First-principles data

With DFT-r2SCAN, we obtain for Hf4O in Pm-3m, cubic a density of states within about 0.4 eV of the Fermi level of 0.667 states/eV per atom.
With PBEsol+SOC, we obtain for CuInSn2 in P4/mmm, tetragonal a density of states within about 0.4 eV of the Fermi level of 0.428 states/eV per atom.
Calculations on a neutral lanthanum monovacancy in SrLaTi2O6 in I-42m, tetragonal (supercell of 40 atoms) with DFT-HSE06 (remark: doubtful: the average over energy may be far from the value at the Fermi level itself, and can even change the other way) yield a density of states within about 0.4 eV of the Fermi level of 0.152 states/eV per atom.
With DFT-r2SCAN, we obtain for a neutral copper monovacancy (site 3 of 4) in AuCu3Sn4 in P-3m1, trigonal (supercell of 48 atoms) a density of states within about 0.4 eV of the Fermi level of 0.332 states/eV per atom.